{"formula": "Ni2(O3)(SO4)", "sg": "Pmn21", "xc": "r²SCAN+U", "electron effective mass m_n* (density of states) [mₑ]": 5.6, "effective density of states in the conduction band at room temperature [cm⁻³]": 3.3e+20, "ΔE to next CB (same spin) [eV]": 0.03, "hole effective mass [mₑ]": 6.7, "density-of-states mass m_d* for holes [mₑ]": 11, "N_v at room temperature [cm⁻³]": 8.9e+20}
{"formula": "K2SBr6", "sg": "Fm-3m", "xc": "r²SCAN+rVV10 shifted to the HSE06 gap", "refractive index n (λ → ∞)": 2.48, "electronic contribution to the dielectric constant": 6.14, "n at 589 nm": 3.05, "direct-transition absorption onset at α = 1 × 10⁴ cm⁻¹ [eV]": 2.29, "calculated offset of the absorption onset above the band gap [eV]": 0.38, "direct-transition absorption onset at α = 10 × 10⁴ cm⁻¹ [eV]": 2.37}